Simulation summary

| Formula | System | Theory | Remark | Substitution energy E$_{sub}$ [eV] |
|---|---|---|---|---|
| Bi3 Sb1 Te6 | $\mathrm{Mn_{Bi}}$ center (site 1 of 3) in a sheet, on 1 of 6 sublattice sites | r²SCAN | doubtful: it includes the strain energy of another functional's geometry | 0.01 |